Compound	System	Method	Remark	Result
O at the Σ5 (001) twist grain boundary in fcc Al	one solute atom per 0.80 nm²	RPBE	only its sign in r2SCAN was checked against measurements	Rice-Wang strengthening energy per solute atom (positive = strengthening, negative = embrittling), solute in its most stable site on either fracture surface -0.14 eV
C at the coincidence-lattice interface between Cu(111) and Si-terminated 3C-SiC(111)	areal solute density 1/0.72 nm⁻², commensurate 13:9 surface cells, θ = 13.9°, ε(SiC) = -1.4%, -1.4%	PBEsol	the same calculation in r2SCAN missed its lab check; an idealized interface, with no sites tried inside the SiC; the conductor would break within itself first	solute-induced change in the work of separation per solute atom in the Rice-Wang model, solute on the Cu side after fracture (negative = embrittling) -0.01 eV
O interstitial at the metastable configuration of the coincidence-lattice interface between Al-terminated θ-CuAl₂(001) and N-terminated WC-type TaN(0001)	areal solute density 1/1.08 nm⁻², commensurate 3:15 surface cells, θ = 15°, ε(TaN) = 0.1%, -3.7%	r²SCAN	this method missed its lab check; an idealized interface, with no sites tried inside the TaN; the clean interface may be only metastable; a lower structure may exist; the fracture surfaces are metastable; the host has moments that may be an artifact; the conductor would break within itself first	Δ(2γ_int) per solute atom in the Rice-Wang model, solute on the CuAl₂ fracture surface (negative = embrittling) 0.24 eV; change in interfacial work of separation ΔW_sep per area, solute on the CuAl₂ side after fracture 0.04 J/m2
Al substituting for Ni at the Si-terminated NiSi₂(111)/Ti-terminated TiN(111) coincidence interface	areal solute density 1/0.88 nm⁻², commensurate 7:12 surface cells, θ = 10.9°, ε(TiN) = -2.8%, -2.8%	PBEsol	the same calculation in r2SCAN missed its lab check; an idealized interface, with no sites tried inside the TiN; the conductor would break within itself first	Δ(2γ_int) per solute atom in the Rice-Wang model, solute on the NiSi₂ fracture surface (negative = embrittling) 0.35 eV
interstitial H at the coincidence interface of tetragonal MoSi2(110) with β-Si3N4(0001)	areal solute density 1/0.53 nm⁻², commensurate 3:1 surface cells, θ = 29.9°, ε(Si₃N₄) = 3.1%, 2.8%	PBEsol	the same calculation in r2SCAN missed its lab check; an idealized interface, with no sites tried inside the Si3N4; the fracture surfaces are metastable	Δ(2γ_int) per solute atom in the Rice-Wang model, solute on the MoSi₂ fracture surface (negative = embrittling) 0.47 eV
Cu (fcc) sigma-3 (111)[1-10] symmetric tilt grain boundary containing Li	solute coverage of one atom per 0.66 nm²	RPBE	only its sign in r2SCAN was checked against measurements	Rice-Wang strengthening energy per solute atom (positive = strengthening, negative = embrittling), solute in its most stable site on either fracture surface -0.36 eV
Sb at the Mo/TiN coincidence phase boundary, (110) plane of Mo against the Ti-terminated (111) plane of TiN	areal solute density 1/0.98 nm⁻², commensurate 14:13 surface cells, θ = 0.8°, ε(TiN) = 0.2%, -2.7%	RPBE	the same calculation in r2SCAN missed its lab check; an idealized interface, with no sites tried inside the TiN	solute-induced change in the work of separation per solute atom in the Rice-Wang model, solute on the Mo side after fracture (negative = embrittling) -1.74 eV
Rh (fcc) sigma-3 (112)[1-10] symmetric tilt grain boundary containing Zr	solute coverage of one atom per 0.71 nm²	PBEsol	only its sign in r2SCAN was checked against measurements	Rice-Wang strengthening energy per solute atom (positive = strengthening, negative = embrittling), solute in its most stable site on either fracture surface -0.20 eV
C at the Σ13 (431)[-111] symmetric tilt grain boundary in bcc W	solute coverage of one atom per 1.02 nm²	RPBE	only its sign in r2SCAN was checked against measurements	Rice-Wang embrittlement energy per solute atom, signed negative for embrittlers and positive for cohesion enhancers, solute not redistributed after cleavage 0.18 eV
O at the coincidence interface of Cu(111) with Mo(110)	one solute atom per 1.11 nm², matched at 10:8 surface cells, rotated by 5.3°, Mo strained by 0.3% and -1.7%	PBEsol	the same calculation in r2SCAN missed its lab check; an idealized interface, with no sites tried inside the Mo; the conductor would break within itself first	solute-induced change in the work of separation per solute atom in the Rice-Wang model, solute on the Cu side after fracture (negative = embrittling) -0.34 eV
Ti substituting for Rh at the Σ3 (111)[1-10] symmetric tilt grain boundary in CsCl-type RhAl	one solute atom per 0.61 nm²	RPBE	not checked against measurements; the fracture surfaces are metastable	Rice-Wang embrittlement energy per solute atom, signed negative for embrittlers and positive for cohesion enhancers, solute not redistributed after cleavage -0.14 eV
As at the Cu/TiN coincidence phase boundary with (111) planes facing each other and N-terminated TiN	areal solute density 1/0.66 nm⁻², commensurate 4:3 surface cells, θ = 30°, ε(TiN) = -2.4%, -2.4%	RPBE	the same calculation in r2SCAN missed its lab check; an idealized interface, with no sites tried inside the TiN	Δ(2γ_int) per solute atom in the Rice-Wang model, solute on the TiN fracture surface (negative = embrittling) -1.11 eV
Zn_Cu substitutional defect at the coincidence interface of θ-CuAl₂(001) terminated by Al and two graphene layers	area per solute 1.08 nm², commensurate at 3:20 surface cells, twist angle of 15°, in-plane strains of 3.5% and -0.4% in the graphene	rev-vdW-DF2	the same calculation in r2SCAN missed its lab check; an idealized interface, with no sites tried inside the graphene	Δ(2γ_int) per solute atom in the Rice-Wang model, solute on the CuAl₂ fracture surface (negative = embrittling) 0.02 eV
Mn on the Si site at the coincidence interface between tetragonal MoSi₂(110) and Ta-terminated TaN(0001) in the WC structure	areal solute density 1/0.71 nm⁻², commensurate 4:9 surface cells, θ = 0.1°, ε(TaN) = 2.8%, 2.5%	r²SCAN	this method missed its lab check; an idealized interface, with no sites tried inside the TaN; the host has moments that may be an artifact; the conductor would break within itself first	Δ(2γ_int) per solute atom in the Rice-Wang model, solute on the MoSi₂ fracture surface (negative = embrittling) -0.33 eV; change in interfacial work of separation ΔW_sep per area, solute on the MoSi₂ side after fracture -0.07 J/m2
interfacial Mo at coincident Ru(0001)/w-AlN(000-1) (N-terminated)	areal solute density 1/0.76 nm⁻², commensurate 4:3 surface cells, θ = 30°, ε(AlN) = 0.5%, 0.5%	PBEsol	the same calculation in r2SCAN missed its lab check; an idealized interface, with no sites tried inside the AlN; includes a transfer of charge that parted faces wouldn't have	Δ(2γ_int) per solute atom in the Rice-Wang model, solute on the AlN fracture surface (negative = embrittling) -1.62 eV
zinc at the coincidence-lattice interface of molybdenum (110) with the (0001) face of β-phase Si₃N₄	areal solute density 1/1.05 nm⁻², commensurate 15:2 surface cells, θ = 19.5°, ε(Si₃N₄) = 3.6%, 1.5%	PBEsol	the same calculation in r2SCAN missed its lab check; an idealized interface, with no sites tried inside the Si3N4; the fracture surfaces are metastable	solute-induced change in the work of separation per solute atom in the Rice-Wang model, solute on the Mo side after fracture (negative = embrittling) -0.31 eV
substitutional Ta on Si sites at the (113) twin boundary of C54-TiSi₂	one solute per 0.72 nm² of boundary, lattice parameters ordered a < b < c	RPBE	not checked against measurements; the fracture surfaces are metastable	Rice-Wang embrittlement energy per solute atom, signed negative for embrittlers and positive for cohesion enhancers, solute not redistributed after cleavage 0.96 eV
chromium at the Σ5 (310)[001] symmetric tilt grain boundary in bcc molybdenum	solute coverage of one atom per 0.78 nm²	RPBE	only its sign in r2SCAN was checked against measurements	Rice-Wang strengthening energy per solute atom (positive = strengthening, negative = embrittling), solute in its most stable site on either fracture surface -0.19 eV
substitutional S on a Si site at the C54 TiSi₂(001)/N-terminated wurtzite AlN(000-1) coincidence interface	a single solute atom per 0.79 nm², 4:9 in-plane cell ratio, misoriented by 0.1°, AlN strained 2.5%/1.9%, shortest axis taken as a and longest as c	PBEsol	the same calculation in r2SCAN missed its lab check; an idealized interface, with no sites tried inside the AlN; may depend strongly on the coverage; the conductor would break within itself first; the fracture surfaces are metastable	Δ(2γ_int) per solute atom in the Rice-Wang model, solute on the TiSi₂ fracture surface (negative = embrittling) -1.61 eV
P at the Cu(111)/Ta-terminated rock-salt TaN(111) coincidence interface	areal solute density 1/0.72 nm⁻², commensurate 13:9 surface cells, θ = 13.9°, ε(TaN) = -2.3%, -2.3%	r²SCAN	this method missed its lab check; an idealized interface, with no sites tried inside the TaN; the partner has distorted; the conductor would break within itself first	solute-induced change in the work of separation per solute atom in the Rice-Wang model, solute on the Cu side after fracture (negative = embrittling) 0.15 eV; Δ(2γ_int), solute on the Cu fracture surface 0.03 J/m2
S segregant at the Ta-terminated Mo(110)/WC-type TaN(0001) coincidence interface	areal solute density 1/1.05 nm⁻², commensurate 15:14 surface cells, θ = 0.4°, ε(TaN) = 1.4%, -0.7%	RPBE	the same calculation in r2SCAN missed its lab check; an idealized interface, with no sites tried inside the TaN	Δ(2γ_int) per solute atom in the Rice-Wang model, solute on the TaN fracture surface (negative = embrittling) -4.50 eV
Cu-for-Ni substitution at the NiAl(110)‖w-AlN(000-1) (N-terminated) coincidence interface	areal solute density 1/0.93 nm⁻², commensurate 8:11 surface cells, θ = 12.4°, ε(AlN) = 3.7%, -2.7%	r²SCAN	this method missed its lab check; an idealized interface, with no sites tried inside the AlN; the conductor would break within itself first; includes a transfer of charge that parted faces wouldn't have	Δ(2γ_int) per solute atom in the Rice-Wang model, solute on the AlN fracture surface (negative = embrittling) 0.13 eV; change in interfacial work of separation ΔW_sep per area, solute on the AlN side after fracture 0.02 J/m2
Mo replacing Al at the (112)[1-10] STGB in θ-CuAl₂	solute coverage of one atom per 0.83 nm²	PBEsol	not checked against measurements; the fracture surfaces are metastable	Rice-Wang embrittlement energy per solute atom, signed negative for embrittlers and positive for cohesion enhancers, solute not redistributed after cleavage 1.61 eV
Mg substituting for Si at the coincidence interface of Si-terminated CoSi2(111) with two sheets of graphene	one solute atom per 1.10 nm², matched at 3:7 surface cells, rotated by 10.9°, graphene strained by 0.1% and 0.1%	r²SCAN+rVV10	the same calculation in r2SCAN missed its lab check; an idealized interface, with no sites tried inside the graphene	per-solute change in Griffith work of fracture with the solute retained on the graphene surface (Rice-Wang theory, negative if embrittling) 2.90 eV; change in the ideal work of adhesion per unit area, solute on the graphene fracture surface 0.42 J/m2
IrAl (CsCl prototype), Σ3 (111)[1-10] symmetric tilt grain boundary, P on Ir site	solute coverage of one atom per 0.62 nm²	r²SCAN	not checked against measurements; the fracture surfaces are metastable; the host has moments that may be an artifact	Rice-Wang embrittlement energy per solute atom, signed negative for embrittlers and positive for cohesion enhancers, solute not redistributed after cleavage -1.96 eV; change in the Griffith work of interfacial separation due to the solute (solute left at the site where cleavage finds it) -0.51 J/m2
interfacial Cu at coincident Rh(111)/w-AlN(000-1) (N-terminated)	areal solute density 1/0.75 nm⁻², commensurate 4:3 surface cells, θ = 30°, ε(AlN) = -0.1%, -0.1%	PBEsol	the same calculation in r2SCAN missed its lab check; an idealized interface, with no sites tried inside the AlN	solute-induced change in the work of separation per solute atom in the Rice-Wang model, solute on the Rh side after fracture (negative = embrittling) 0.13 eV
F at the (20-21)[1-210] symmetric tilt grain boundary in hcp Ru	one solute atom per 0.72 nm²	r²SCAN	only its sign was checked against measurements; the host has moments that may be an artifact	Rice-Wang embrittlement energy per solute atom, signed negative for embrittlers and positive for cohesion enhancers, solute not redistributed after cleavage -2.84 eV; change in the Griffith work of interfacial separation due to the solute (solute left at the site where cleavage finds it) -0.63 J/m2
Mn at the coincidence interface of Cu(111) with two sheets of 2H-MoS2	one solute atom per 1.04 nm², matched at 19:12 surface cells, rotated by 6.6°, MoS2 strained by -0.2% and -0.2%	RPBE+D4	the same calculation in r2SCAN missed its lab check; an idealized interface, with no sites tried inside the MoS2	solute-induced change in the work of separation per solute atom in the Rice-Wang model, solute on the Cu side after fracture (negative = embrittling) -0.10 eV
Mg at the coincidence interface of Cu(111) with Al-terminated wurtzite AlN(0001)	one solute atom per 0.72 nm², matched at 13:9 surface cells, rotated by 13.9°, AlN strained by -2.2% and -2.2%	r²SCAN	this method missed its lab check; an idealized interface, with no sites tried inside the AlN; the conductor would break within itself first; includes a transfer of charge that parted faces wouldn't have	Δ(2γ_int) per solute atom in the Rice-Wang model, solute on the AlN fracture surface (negative = embrittling) 0.21 eV; change in interfacial work of separation ΔW_sep per area, solute on the AlN side after fracture 0.05 J/m2
interstitial B at the coincidence interface of tetragonal MoSi2(110) with bcc Ta(110)	areal solute density 1/1.06 nm⁻², commensurate 3:7 surface cells, θ = 24.7°, ε(Ta) = 1.4%, -3.1%	r²SCAN	this method missed its lab check; an idealized interface, with no sites tried inside the Ta; the conductor would break within itself first	Δ(2γ_int) per solute atom in the Rice-Wang model, solute on the MoSi₂ fracture surface (negative = embrittling) 0.69 eV; change in interfacial work of separation ΔW_sep per area, solute on the MoSi₂ side after fracture 0.10 J/m2
interfacial Cu replacing Sc in the CSL-matched Al₃Sc/3C-SiC (111)/(111) interface with Si-terminated 3C-SiC	areal solute density 1/1.16 nm⁻², commensurate 4:13 surface cells, θ = 13.9°, ε(SiC) = 4.1%, 4.1%	r²SCAN	this method missed its lab check; an idealized interface, with no sites tried inside the SiC; the conductor would break within itself first; includes a transfer of charge that parted faces wouldn't have	Δ(2γ_int) per solute atom in the Rice-Wang model, solute on the SiC fracture surface (negative = embrittling) 1.95 eV; change in interfacial work of separation ΔW_sep per area, solute on the SiC side after fracture 0.27 J/m2
solute Ni atom at the coincidence boundary between the (0001) faces of Ru and Ti	areal solute density 1/1.01 nm⁻², commensurate 16:13 surface cells, θ = 13.9°, ε(Ti) = 2.2%, 2.2%	RPBE	the same calculation in r2SCAN missed its lab check; an idealized interface, with no sites tried inside the Ti; the conductor would break within itself first	solute-induced change in the work of separation per solute atom in the Rice-Wang model, solute on the Ti side after fracture (negative = embrittling) -0.08 eV